Formula  Symmetry  Theory  Result
CaNiSi2  Cmcm  r2SCAN  electrons per atom (filled shells, Ni 3d) 8.9; band centre from the Fermi level (filled shells, Ni 3d) -2.42 eV; electrons per atom (filled shells, Si 3p) 3.2; band centre from the Fermi level (filled shells, Si 3p) -3.33 eV
Cu4 Ga3  R-3  r2SCAN  electrons per atom (filled shells, Cu 3d) 9.7; band centre from the Fermi level (filled shells, Cu 3d) -3.98 eV; electrons per atom (filled shells, Ga 4s) 1.2; band centre from the Fermi level (filled shells, Ga 4s) -7.34 eV; electrons per atom (filled shells, Ga 4p) 2.6; band centre from the Fermi level (filled shells, Ga 4p) -4.59 eV
Ru1 Si2 Y5  Pbam  r2SCAN  electrons per atom (filled shells, Y 4d) 2.0; band centre from the Fermi level (filled shells, Y 4d) -1.94 eV; electrons per atom (filled shells, Ru 4d) 7.6; band centre from the Fermi level (filled shells, Ru 4d) -2.14 eV; electrons per atom (filled shells, Si 3p) 3.3; band centre from the Fermi level (filled shells, Si 3p) -2.05 eV
I2 Pb3 Te2  C2/m  r2SCAN+rVV10  electrons per atom (filled shells, Pb 6s) 2.0; band centre from the valence band top (filled shells, Pb 6s) -7.53 eV; electrons per atom (filled shells, Pb 6p) 1.7; electrons per atom (filled shells, Te 5s) 1.8; band centre from the valence band top (filled shells, Te 5s) -10.47 eV; electrons per atom (filled shells, Te 5p) 4.4
O4 Sn1 Zr1  C2/c  r2SCAN  electrons per atom (filled shells, Zr 4d) 1.7; band centre from the valence band top (filled shells, Zr 4d) -3.00 eV; electrons per atom (filled shells, Sn 5s) 0.6; band centre from the valence band top (filled shells, Sn 5s) -6.21 eV; electrons per atom (filled shells, Sn 5p) 0.9; band centre from the valence band top (filled shells, Sn 5p) -3.77 eV
C4H10N4Na2O7  P-1  r2SCAN+rVV10  electrons per atom (filled shells, C 2p) 2.7; band centre from the valence band top (filled shells, C 2p) -5.54 eV; electrons per atom (filled shells, O 2p) 4.7; band centre from the valence band top (filled shells, O 2p) -3.69 eV; electrons per atom (filled shells, N 2p) 2.6; band centre from the valence band top (filled shells, N 2p) -5.57 eV
LiBF4·H2O  Pnna  r2SCAN  electrons per atom (filled shells, F 2p) 5.6; band centre from the valence band top (filled shells, F 2p) -2.71 eV
O9 Pu2 Rb3 Sr1  Cm  r2SCAN+U  electrons per atom (filled shells, O 2p) 4.7; band centre from the valence band top (filled shells, O 2p) -2.43 eV
B1 Ni2 Rh4 Zr2  I4/mmm  r2SCAN  electrons per atom (filled shells, Zr 4d) 2.9; band centre from the Fermi level (filled shells, Zr 4d) -3.04 eV; electrons per atom (filled shells, Ni 3d) 8.8; band centre from the Fermi level (filled shells, Ni 3d) -1.81 eV; electrons per atom (filled shells, Rh 4d) 8.3; band centre from the Fermi level (filled shells, Rh 4d) -2.95 eV
SrHfO3  Pnma  r2SCAN  electrons per atom (filled shells, Hf 5d) 1.8; band centre from the valence band top (filled shells, Hf 5d) -2.64 eV; electrons per atom (filled shells, O 2p) 5.1; band centre from the valence band top (filled shells, O 2p) -1.60 eV
Hg1 O3 V1  P-1  r2SCAN+rVV10  electrons per atom (filled shells, Hg 5d) 9.9; band centre from the valence band top (filled shells, Hg 5d) -5.43 eV; electrons per atom (filled shells, V 3d) 2.9; band centre from the valence band top (filled shells, V 3d) -3.68 eV; electrons per atom (filled shells, O 2p) 4.8; band centre from the valence band top (filled shells, O 2p) -2.82 eV
Ga5 La5 Rh2  C2/m  r2SCAN  electrons per atom (filled shells, La 5d) 2.1; band centre from the Fermi level (filled shells, La 5d) -2.01 eV; electrons per atom (filled shells, La 4f) 0.2; band centre from the Fermi level (filled shells, La 4f) -1.51 eV; electrons per atom (filled shells, Rh 4d) 8.3; band centre from the Fermi level (filled shells, Rh 4d) -2.57 eV
FeSb2F12  P-1  r2SCAN+U+rVV10  electrons per atom (filled shells, F 2p) 5.6; band centre from the valence band top (filled shells, F 2p) -4.78 eV
ordered MgIn0.5Ga1.5  C2/c  r2SCAN  electrons per atom (filled shells, In 5s) 1.3; band centre from the Fermi level (filled shells, In 5s) -5.27 eV; electrons per atom (filled shells, In 5p) 2.4; band centre from the Fermi level (filled shells, In 5p) -3.37 eV; electrons per atom (filled shells, Ga 4s) 1.4; band centre from the Fermi level (filled shells, Ga 4s) -5.58 eV
ordered Ba0.5Sr0.5Sb  Cm  r2SCAN+rVV10  electrons per atom (filled shells, Ba 5p) 6.0; band centre from the Fermi level (filled shells, Ba 5p) -13.97 eV; electrons per atom (filled shells, Sb 5s) 1.8; band centre from the Fermi level (filled shells, Sb 5s) -9.03 eV; electrons per atom (filled shells, Sb 5p) 4.4; band centre from the Fermi level (filled shells, Sb 5p) -2.20 eV
Ni3 P2 Y1  C2/m  r2SCAN  electrons per atom (filled shells, Y 4d) 2.4; band centre from the Fermi level (filled shells, Y 4d) -3.53 eV; electrons per atom (filled shells, Ni 3d) 8.9; band centre from the Fermi level (filled shells, Ni 3d) -2.35 eV; electrons per atom (filled shells, P 3p) 3.8; band centre from the Fermi level (filled shells, P 3p) -4.98 eV